First-principles data

Q: What does r²SCAN on r²SCAN+rVV10 geometries give for a surface O atom (bonded to H and Si, and to Hf of the adsorbate; donating an H bond to O; 0.9 Å below the adsorbate-free surface's top heavy atom) beside reacted Hf(NEtMe)4 (turned into C12H33HfN4 (with H from the slab, on O)) on a-SiO2 (4.1 OH/nm²) (surface coverage 0.69 nm⁻²) (remark: one small patch, and a learned potential made the glass; the surface is metastable, as it has a lower form; other products may be lower)?
A: The Q_Bader of O (ground state) is -1.52 e and the final-state Bader charge of O, including the core-hole charge is -0.94 e.